Calculated properties

We ran HSE03 on trigonal Al2HfMgO6 in P-3m1, #164 and found that its calculated energy band gap is 3.52 eV.